First-principles data

We ran r²SCAN+rVV10 on the (10-10) surface of wurtzite InAs (P63mc) and found that its surface energy is 0.61 J/m². Experimentally, InAs (F-43m) has a surface energy of 0.43 J/m² (single crystal, (110) face, indentation).
When a (20-1)-oriented surface of monoclinic CdBe3Se4 (P21) is calculated with r²SCAN+rVV10, the surface energy is 0.57 J/m².
We ran r²SCAN on a (100)-oriented surface of cubic Cs2TaVN4 (F-43m) and found that its surface energy is 1.53 J/m².
We ran r²SCAN on a (201)-oriented surface of tetragonal Ta2Co2AlGe (P-4m2) and found that its surface energy is 2.39 J/m².
When a (110)-oriented surface of cubic Sr8Al12SbO24I (P-43m) is calculated with r²SCAN (remark: may be polar), the surface energy is 1.15 J/m².
We ran r²SCAN+rVV10 on a (001)-oriented surface of tetragonal LaSb2Se (P4/nmm) and found that its surface energy is 0.49 J/m².
When a (100)-oriented surface of monoclinic BaBiO3 (C2/m) is calculated with r²SCAN+rVV10, the surface energy is 0.68 J/m².
We ran r²SCAN on the (0001) surface of HfNiAl (P-62m) (no spin) and found that its surface energy is 2.29 J/m².
When a (001)-oriented surface of tetragonal In8As7NS32 (P-4) is calculated with r²SCAN+rVV10, the surface energy is 0.42 J/m².
We ran r²SCAN on a (010)-oriented surface of triclinic ZnGa3ON3 (P1) and found that its surface energy is 1.43 J/m².
We ran r²SCAN+rVV10 on the (10-1) surface of SiTeSe (Cc) and found that its surface energy is 0.56 J/m².
When a (001)-oriented surface of orthorhombic CaScGaO4 (Pnma) is calculated with r²SCAN, the surface energy is 1.26 J/m².
When a (100)-oriented surface of orthorhombic ZnBeO2 (Pmc21) is calculated with r²SCAN, the surface energy is 1.14 J/m².
We ran r²SCAN+rVV10 on the (100) surface of K2Cd3Te4 (C2/c) and found that its surface energy is 0.29 J/m².
When a (001)-oriented surface of monoclinic Ti2Ir2PtZn (C2/m) is calculated with GGA-PBEsol, the surface energy is 2.38 J/m².
We ran r²SCAN+rVV10 on a (0001)-oriented surface of rhombohedral ordered GaGeSe0.5S0.5 (R3m) and found that its surface energy is 0.13 J/m².
When a (010)-oriented surface of monoclinic FeCo2Ge2As4 (P21/c) (spin-paired calculation) is calculated with r²SCAN, the surface energy is 1.26 J/m².
When a (100)-oriented surface of monoclinic ordered CdGa0.5Al0.5AsS (P21) is calculated with r²SCAN, the surface energy is 0.37 J/m².
We ran r²SCAN+rVV10 on a (11-20)-oriented surface of hexagonal AcCl3 (P63/m) and found that its surface energy is 0.34 J/m².
We ran r²SCAN on a (101)-oriented surface of orthorhombic YIrZn (Pnma) and found that its surface energy is 1.40 J/m².
When a (0001)-oriented surface of rhombohedral CaNi7Al8 (R3m) (spin-paired calculation) is calculated with r²SCAN, the surface energy is 0.95 J/m².
We ran r²SCAN on a (110)-oriented surface of cubic ordered NiGa0.5Al0.5 (Fm-3m) (spin-paired calculation) and found that its surface energy is 1.51 J/m².
We ran r²SCAN+rVV10 on a (111)-oriented surface of tetragonal In5Bi3O (I4/mcm) and found that its surface energy is 0.51 J/m².
We ran r²SCAN on a (100)-oriented surface of tetragonal Fe4AlSi3 (P4/mmm) (spin-paired calculation) and found that its surface energy is 2.42 J/m².